First-principles data

DD-PBE0 on HSE06 geometries gives Zr_Al in w-AlN (charge 0, spin 1/2, about Cs symmetry, nucleus: Al with 4 N at 1.85 to 1.90 Å, 3.2 Å from the atom with the most spin, mean of 2 alike) (remark: the sign means little, as η is near 1) a quadrupole coupling eQVzz/h of ²⁷Al of 2.24 MHz.